compound  case  method  remark  mean net atomic charge (Bader) of added F with 1 Ga neighbours [e]  d(F-Ga), mean for added F bonded to 1 Ga [Å]
GaN(0001) with every outermost Ga singly capped (NH2:NH3 = 3:1), after adsorptive uptake of 1.9 HF nm⁻²  1.05 nm² cell  r²SCAN+rVV10  the polar slab has an unscreened field  -0.80  1.836